CoBaCl4 (#141)
functional: r2SCAN+U+rVV10 shifted to the HSE06 gap
onset of direct absorption at 1 per μm: 4.82 eV
calculated onset above band gap: 0.02 eV
onset of direct absorption at 10 per μm: 4.89 eV
direct absorption at 589 nm: 0.00 per μm
efficiency of an ideal solar cell 0.5 μm thick by direct absorption: 0.0 %

Zn2Cu2MgLa (#164)
functional: DFT (r2SCAN)
field gradient Vzz (Zn): 4.38 ×10²¹ V/m²
field gradient's asymmetry (Zn): 0.00
quadrupole coupling size (Zn): 12.9 MHz
highest NQR line (Zn): 3.87 MHz

C11H11CaNO7 (P-1)
functional: r2SCAN+rVV10
bulk modulus: 20 GPa

CaGe3Br8 (#166)
functional: r2SCAN+rVV10
nearest neighbours (Ge–Br): 2.81 Å
nearest neighbours (Ca–Br): 2.87 Å

CaLaPuO6 (P-31c)
functional: hybrid DFT (HSE06)
calculated band gap: 3.2 eV

V5Sb (#65)
functional: DFT (r2SCAN)
calculated band gap: 0.0 eV

Bi2AcRb3Se6 (#12)
functional: r2SCAN+rVV10
electron density of states mass: 0.90 m_e
effective density of conduction states at 300 K: 2.2e+19 per cm³
distance to the next conduction band: 0.69 eV
hole mass: 2.0 m_e
hole density of states mass: 7.6 m_e
effective density of valence states at 300 K: 5.2e+20 per cm³

Nb2InF11 (#72)
functional: DFT (r2SCAN)
hole mass (along c): 2.1 m_e
hole mass (along b): 6.8 m_e
hole mass (along a): 12 m_e

Sr2Pd4CuP3 (P-4m2)
functional: DFT (r2SCAN)
quadrupole coupling size (Cu): 15.9 MHz
highest NQR line (Cu): 7.96 MHz

YbMgH4 (Cmc21)
functional: DFT (r2SCAN)
distance to the next valence band: 0.02 eV

PuPdOTe2 (#129)
functional: DFT (r2SCAN)
site moments (Pu): 4.10 μB
site moments (O): -0.05 μB

MoIr5 (Cmmm)
functional: DFT (r2SCAN)
states at the Fermi level: 0.66 per eV per atom

Ba2Cu3ScO6 (P4/mmm)
functional: DFT (r2SCAN)
electron density of states mass: 2.6 m_e
effective density of conduction states at 300 K: 1e+20 per cm³
distance to the next conduction band of its spin: 0.00 eV
hole mass: 3.2 m_e
hole density of states mass: 8.8 m_e
effective density of valence states at 300 K: 6.6e+20 per cm³

Sr3GeBr2 (Immm)
functional: r2SCAN+rVV10
electron density of states mass: 0.45 m_e
effective density of conduction states at 300 K: 7.6e+18 per cm³
distance to the next conduction band: 0.72 eV
hole mass: 0.37 m_e
hole density of states mass: 0.70 m_e
effective density of valence states at 300 K: 1.5e+19 per cm³

ZrAlB4 (P6/mmm)
functional: DFT (r2SCAN)
nearest neighbours (B–B): 1.76 Å
nearest neighbours (Al–B): 2.39 Å
nearest neighbours (Zr–B): 2.57 Å

Zn2AgBa3 (#123)
functional: DFT (r2SCAN)
mean Bader basin volume (Ba): 31.0 Å³
mean Bader basin volume (Ag): 38.3 Å³
mean Bader basin volume (Zn): 36.5 Å³

TaTi2Zr3N6 (#12)
functional: DFT (r2SCAN)
absorption of a small sphere in water (400 to 700 nm): 54 μm²/μm³
absorption of a small sphere in water (700 to 1350 nm): 1.2 μm²/μm³

Zn2Ir2Cr (#139)
functional: DFT (r2SCAN)
electrons per atom (filled shells, Cr 3d): 4.9
band centre from the Fermi level (filled shells, Cr 3d): -2.46 eV
electrons per atom (filled shells, Ir 5d): 8.2
band centre from the Fermi level (filled shells, Ir 5d): -3.19 eV
electrons per atom (filled shells, Zn 3d): 10
band centre from the Fermi level (filled shells, Zn 3d): -7.65 eV

Fe3Hf2Ge (#194)
functional: DFT (r2SCAN)
nearest neighbours (Fe–Fe): 2.41 Å
nearest neighbours (Fe–Ge): 2.53 Å
nearest neighbours (Hf–Fe): 2.91 Å

AuCl (gold monochloride) (#141)
functional: r2SCAN+rVV10 shifted to the HSE06 gap
refractive index at long wavelengths: 2.35
electronic permittivity: 5.53
refractive index at 589 nm: 2.56
birefringence at long wavelengths: 0.090
birefringence at 589 nm: 0.245
onset of direct absorption at 1 per μm: 2.21 eV

AmRbCl6 (#12)
functional: r2SCAN+rVV10
electron density of states mass: 5.5 m_e
effective density of conduction states at 300 K: 3.2e+20 per cm³
distance to the next conduction band of its spin: 0.08 eV
hole mass: 3.5 m_e
hole density of states mass: 6.7 m_e
effective density of valence states at 300 K: 4.3e+20 per cm³

Nb5Te4 (#87)
functional: DFT (r2SCAN)
resistivity times mean free path along worst axis: 31.7 ×10⁻¹⁶ Ω m²

Ga2InBa8 (#12)
functional: DFT (r2SCAN)
site moments (In): -0.24 μB
site moments (Ga): -0.12 μB

SnCuGd (#186)
functional: hybrid DFT (HSE06)
calculated band gap: 0.0 eV